First-principles data

a-GaZnO (Ga:Zn = 1:2), Zn atom (bonded to 4 O; 3.30 Å from the defect) at interstitial H (charge -1; as a hydroxyl; nearest metals Zn at 2.3 Å, Zn at 2.4 Å, Zn at 2.4 Å, Zn at 2.7 Å and Ga at 2.9 Å) by LAK on r2SCAN geometries (remark: such values missed their lab check; a learned potential made the glass; it may ionize in a larger cell; metals trap two of the electrons, and in HSE06 such forms are almost never as stable as charge +1; includes a lasting rearrangement of the glass) -> QCC C_Q for Zn-67 24.4 MHz